Simulation summary

Task: estimate the r2SCAN result for a Nb contact on CdSe(000-1).
Answer: interface energy per unit area 0.0644 J/m2

Q: What does r2SCAN give for a Cr3Si contact on BeTe(001)?
A: The interface energy per unit area is 2.49 J/m2.

Q: What does r2SCAN give for a TiAl contact on ZnTe(110)?
A: The interface energy per unit area is 0.850 J/m2.

Task: estimate the r2SCAN result for a Sb contact on AlP(001).
Answer: interface energy per unit area 0.920 J/m2

Q: What does r2SCAN give for a Nb contact on GaP(110)?
A: The interface energy per unit area is -0.252 J/m2.

Q: What does r2SCAN give for Os on GaP(110)?
A: The interface energy per unit area is 1.56 J/m2.

Task: estimate the r2SCAN result for Hf on GaP(110).
Answer: interface energy per unit area -0.936 J/m2

Task: estimate the r2SCAN result for Gd on GaP(110).
Answer: interface energy per unit area -2.70 J/m2

Q: What does r2SCAN give for Li on GaP(001)?
A: The interface energy per unit area is -2.53 J/m2.

Task: estimate the r2SCAN result for a Pt contact on AlGaAs2(110).
Answer: interface energy per unit area -1.41 J/m2

Task: estimate the r2SCAN result for a WSi2 contact on Si(111).
Answer: interface energy per unit area 1.73 J/m2

Task: estimate the r2SCAN result for a TiSi2 contact on BeTe(001).
Answer: interface energy per unit area 1.28 J/m2